Calculated properties

rhombohedral Ni3Se2(11-20)/tetragonal ZnGeAs2(101)
functional: r²SCAN+rVV10 with HSE06 band edges
remark: this method failed a lab check: a barrier's change between two metals on one substrate
barrier height ΦBn: 0.706 eV
barrier height ΦBp: 0.316 eV

tetragonal CoPt(101)/hexagonal BeO(10-10)
functional: r²SCAN+rVV10 with HSE06 band edges
remark: this method failed a lab check: a barrier's change between two metals on one substrate
barrier height ΦBn: 5.33 eV
barrier height ΦBp: 4.27 eV

cubic Ag(110)/orthorhombic Cu2HgSiS4(010)
functional: r²SCAN+rVV10 with HSE06 band edges
remark: this method failed a lab check: a barrier's change between two metals on one substrate
barrier height ΦBn: 0.232 eV
barrier height ΦBp: 1.41 eV

Fm-3m Cu(100) on Fm-3m MgS(100)
functional: r²SCAN+rVV10 with HSE06 band edges
remark: this method failed a lab check: a barrier's change between two metals on one substrate
barrier height ΦBn: 1.02 eV
barrier height ΦBp: 2.82 eV